Calculated properties

Cu (Fm-3m), cleavage through a sheet of In on Cu sites in the (111) plane, 9.04 In per nm² or 1 per 2 primitive cells of the plane, neutral cell, cut between atomic planes 2.06 Å apart by r2SCAN (remark: this method missed its lab check) -> change in the relaxed work of separation per In atom (its segregation energy from the crystal to the new surface, negative if it embrittles) -1.24 eV, relative change in the relaxed work of separation (from the pure crystal's) -57.0 %